Calculated properties

According to r²SCAN+rVV10, a shorted metal-ferroelectric-metal structure of Pca2_1 ZrO₂(111) with Ru(0001) as top and bottom electrodes (6 cation planes thick, hcp Ru strained to fit the film, abrupt single-domain model, polarization counted from cubic fluorite, with 1 O removed for each outermost cation at its top interface, polarized toward the top interface) (remark: the same calculation in HSE06 missed its lab check) has an n-type Schottky barrier with polarisation pointing away from the interface of 1.52 eV, a Schottky barrier for electrons ΦBn (P toward the contact) of 1.19 eV, a p-type SBH (polarization away from the interface) of 2.85 eV and a p-type Schottky barrier with polarisation pointing towards the interface of 3.17 eV.
According to RPBE on r²SCAN+rVV10 geometries, a shorted metal-ferroelectric-metal structure of Pca2_1 Hf₀.₅Zr₀.₅O₂(001) with Mo(110) as top and bottom electrodes (8 cation planes thick, ordered alloy, bcc Mo strained to fit the film, abrupt single-domain model, polarization counted from cubic fluorite, with Sr in place of all the outermost cations and 1 O removed for each outermost cation at its top interface, polarized away from the top interface) (remark: the same calculation in HSE06 missed its lab check) has an n-type Schottky barrier with polarisation pointing away from the interface of 2.05 eV, a Schottky barrier for electrons ΦBn (P toward the contact) of 1.33 eV, a p-type SBH (polarization away from the interface) of 2.10 eV and a p-type Schottky barrier with polarisation pointing towards the interface of 2.82 eV.
According to TASK on r²SCAN+rVV10 geometries, an MFM capacitor at V = 0 (film: Pca21 Hf₀.₅Zr₀.₅O₂ (001), both electrodes: TiN (111) with Ti termination) (8 cation planes thick, ordered alloy, rock-salt TiN strained to fit the film, single domain, polarization counted from cubic fluorite, with Al in place of all the outermost cations and 1/2 O removed for each outermost cation at its top interface, polarized toward the top interface) (remark: the same calculation in HSE06 missed its lab check; an interface reacted) has an n-type Schottky barrier with polarisation pointing away from the interface of 1.11 eV, a Schottky barrier for electrons ΦBn (P toward the contact) of 0.66 eV, a p-type SBH (polarization away from the interface) of 4.21 eV and a p-type Schottky barrier with polarisation pointing towards the interface of 4.67 eV.
At the PBEsol with a finer k-mesh on r²SCAN+rVV10 geometries level, (0001)-oriented wurtzite Al₀.₆₇Sc₀.₃₃N between short-circuited titanium-terminated TiN(111) electrodes (N = 8 cation planes, zigzag-chain ordered alloy, rock-salt TiN electrodes strained to the film, abrupt, single domain, Ta monolayer in place of the first-plane electrode metal at the top interface, polarization pointing toward the bottom interface) (remark: the same calculation in HSE06 missed its lab check; the electrode is strained by up to 5.6%; an electrode reconstructed) shows an n-type Schottky barrier with polarisation pointing away from the interface of 0.55 eV, a Schottky barrier for electrons ΦBn (P toward the contact) of 1.45 eV, a p-type SBH (polarization away from the interface) of 2.35 eV and a p-type Schottky barrier with polarisation pointing towards the interface of 1.45 eV.
According to RPBE on r²SCAN+rVV10 geometries, a metal-ferroelectric-metal stack of (111)-oriented Pca2_1 Hf₀.₅Zr₀.₅O₂ and Ir(111) electrodes at zero bias (6 cation planes thick, ordered alloy, fcc Ir strained to fit the film, abrupt single-domain model, polarization counted from cubic fluorite, with 1/2 F added for each outermost cation at its top interface, polarized away from the top interface) (remark: the same calculation in HSE06 missed its lab check) has an n-type Schottky barrier with polarisation pointing away from the interface of 2.11 eV, a Schottky barrier for electrons ΦBn (P toward the contact) of 2.08 eV, a p-type SBH (polarization away from the interface) of 2.02 eV and a p-type Schottky barrier with polarisation pointing towards the interface of 2.04 eV.
According to r²SCAN+rVV10, a shorted capacitor of monoclinic (P21/c) Hf0.5Zr0.5O2 (001) between Pt(110) electrodes (8 cation planes thick, ordered alloy, clamped to the polar phase's lattice, twofold axis a along the polar phase's long axis, fcc Pt strained to fit the film, abrupt single-domain model) (remark: the same calculation in HSE06 missed its lab check; the electrode is strained by up to 5.7%; an electrode reconstructed) has a ΦBn averaged over both interfaces of 1.96 eV and a mean VBO of the two electrode interfaces (EF − EV) of 2.39 eV.